First-principles data

When a Sn atom (bonded to O of the surface) of reacted SnCl4 (split into Cl3Sn (on O and Ru) and Cl (on Ru)) on 0.25 ML O(hcp)/Ru(0001)-(2×2) (coverage 0.99 per nm²) is calculated with r²SCAN ΔSCF on r²SCAN+rVV10 geometries (remark: not checked against measurements; other products may be lower), the shift in Sn 3d5/2 core ionisation energy (binding energy plus adsorbate-free surface work function) relative to tin attached to 4 Cl in SnCl4 gas is -3.14 eV, the initial-state (IS) shift of the Sn 3d5/2 core-electron binding energy from that of Sn attached to 4 Cl in gaseous SnCl4, corrected by adding the adsorbate-free surface's work function is -0.72 eV and the screening contribution to the Sn 3d5/2 binding energy shift with respect to Sn bound to 4 Cl in gaseous SnCl4, with the work function of the adsorbate-free surface added is -2.42 eV.